Simulation summary

PBE predicts that neutral Si on the Sn site (site 2 of 3) in Si$_2$GeSn (space group #8) (supercell of 36 atoms) has a mean radial displacement of the defect's first coordination shell (positive outward) of -0.176 Å and a greatest distance moved by any host atom of 0.184 Å. PBEsol predicts that a neutral Al vacancy (next to 4 As) in Al$_4$PAs$_3$ (space group #38) (supercell of 64 atoms) has a mean radial displacement of the defect's first coordination shell (positive outward) of -0.267 Å and a greatest distance moved by any host atom of 0.280 Å.